Computed values

r²SCAN on HSE06 geometries run on 4H-carborundum, (v(Si)–S(C)) defect complex, 4H polytype, charge 0, spin 1, on the hexagonal site of C and the hexagonal site of Si, about Cs symmetry, nucleus: C with 3 Si at 1.83 Å, with the most spin, mean of 2 alike finished: spin-up minus spin-down electron count in the atom's Voronoi cell = 0.559 electrons
HSE06 run on monoclinic hafnium(IV) oxide [No. 14], (Ti(Hf)–F(O)) defect complex, charge 0, spin 1/2, on the O site with 3 Hf at a mean 2.08 Å, about C1 symmetry, nucleus: Hf with 7 O at 2.06 to 2.26 Å, 3.33 Å from the atom with the most spin finished: spin-up minus spin-down electron count in the atom's Voronoi cell = 0.001 electrons